- polar orthorhombic (Pca21) HfO2 with Ba on 6.25% of the cation sites and compensating vacancies on 3.12% of the O sites, (001) film at +2% biaxial strain, one quasi-random Hf30Ba2O62 cell, lowest unconstrained path found for polarization reversal in 32 formula units: HSE06 on r²SCAN+rVV10 geometries calculated bandgap (at the transition state) 5.90 eV